DFT results

clean Si(001)-(2×1) under −3.0% biaxial strain, neutral Bi atom on Si's site, 2.22 nm² simulation cell by r2SCAN+rVV10 (remark: this method missed its lab check; may include the trapping of the dopant's carrier) → layer-9-to-layer-6 segregation energy, negative values favour segregation -0.13 eV